Simulation summary

At the r2SCAN+rVV10 level, TaV₃Se₈ (R-3m) shows a ΔHf of -0.9 eV atom⁻¹. At the r2SCAN meta-GGA level, ZrNi₂Al₃ (P6/mmm) shows a modulus of rigidity (G) of 100 GPa, a modulus of elasticity of 245 GPa, a Poisson's ratio (μ) of 0.22, a mass density of 5.50 g/cm³, an inverse volume compressibility of 148 GPa and an AU of 0.06. At the r2SCAN+U shifted to the HSE06 gap level, CoFeTa4O12 (Cmmm) shows a calculated excess of the optical onset over the energy gap of 0.50 eV, an absorption threshold for vertical transitions at α = 10 μm⁻¹ of 4.14 eV, a direct-transition absorption coefficient α(589 nm) of 0.00 per μm and a theoretical maximum power conversion efficiency of a 0.5 μm thick solar cell from direct absorption of 3.3 %. According to r2SCAN meta-GGA, YPd₆Ga (P4/mmm) has an elastic stiffness C11 of 184 GPa, an elastic stiffness C12 of 136 GPa, an elastic stiffness C13 of 136 GPa, an elastic stiffness C33 of 190 GPa, an elastic stiffness C44 of 74.1 GPa and an elastic stiffness C66 of 64.0 GPa. According to r2SCAN meta-GGA, Ag₂Au₉Ga (P4/mmm) has an absorption cross section per unit volume of a small sphere in water from 400 to 700 nm of 28 μm²/μm³ and an absorption cross section per unit volume of a small sphere in water from 700 to 1350 nm of 1.7 μm²/μm³. At the r2SCAN + spin-orbit coupling level, Sr₃PbS₄ (Pmmm) shows a spin-orbit-induced spin splitting in the valence band of 0.00 meV, a spin-splitting parameter α of the valence band of 0.00 eV Å, a spin-orbit-induced spin splitting in the conduction band of 0.00 meV and a SOC-induced spin-splitting parameter α (conduction band) of 0.00 eV Å. According to r2SCAN meta-GGA, La₂Pt₃Zn₂ (Cmcm) has a ΔHf of -1.0 eV atom⁻¹. At the r2SCAN meta-GGA level, La3Cu3Ga (Cmcm) shows an elastic stiffness C44 of 13.5 GPa, an elastic stiffness C55 of 22.5 GPa and an elastic stiffness C66 of 20.5 GPa. At the r2SCAN+rVV10 level, Ba2LuInSe5 (Cmc21) shows a hole effective mass along b of 0.56 mₑ, a hole effective mass along c of 2.1 mₑ and a mh* (∥ a) of 2.4 mₑ. At the r2SCAN meta-GGA level, NbVCo (Imma) shows a density of states at the Fermi energy of 0.96 per eV per atom. At the r2SCAN+rVV10 level, Ni₂SnSe₃ (R-3m) shows a shortest Ni–Se bond length of 2.36 Å and a shortest Ni–Sn bond length of 2.70 Å. According to r2SCAN meta-GGA, Hf₃O₃N₂ (Cm) has an average QTAIM atomic volume of Hf of 10.8 Å³, an average QTAIM atomic volume of O of 15.4 Å³ and an average QTAIM atomic volume of N of 16.6 Å³. At the r2SCAN meta-GGA level, Sr₃Au₂In (P4/mmm) shows an Au 5d PDOS per atom integrated over occupied states of 9.9, a band center ε_5d − EF of occupied Au states of -4.50 eV, an In 5s PDOS per atom integrated over occupied states of 1.6, a band center ε_5s − EF of occupied In states of -5.03 eV, an In 5p PDOS per atom integrated over occupied states of 2.8 and a band center ε_5p − EF of occupied In states of -1.07 eV. At the r2SCAN meta-GGA level, LiSb(BO₃)₂ (P2₁/c) shows an average Li Bader charge of 0.92 e, an average Sb Bader charge of 3.18 e, an average B Bader charge of 2.43 e and an average O Bader charge of -1.49 e. According to r2SCAN+rVV10, Rb₂AgGdCl₆ (Fm-3m) has a shortest Gd–Cl bond length of 2.64 Å, a shortest Ag–Cl bond length of 2.67 Å and a shortest Rb–Cl bond length of 3.75 Å. At the r2SCAN+rVV10 level, TlHg2TcCl8 (P-1) shows a magnitude of the Tc spin magnetic moment with spin-orbit coupling of 1.44 μ_B.